First-principles data

An O atom (bonded to 1 In and 2 Zn; 3.16 Å from the defect) at an O vacancy holding one H (charge -1; as H on metal; the missing O was bonded to 1 In and 3 Zn; nearest metals Zn at 1.7 Å, Zn at 1.9 Å, Zn at 2.6 Å, In at 3.1 Å and Ga at 3.3 Å) in am-InGaZnO4 was studied in HSE06 on r²SCAN geometries (remark: such values missed their lab check; a learned potential made the glass; metals trap two of the electrons, and in HSE06 such forms are almost never as stable as charge +1), where its ¹⁷O NMR quadrupolar coupling parameter C_Q equals 5.30 MHz.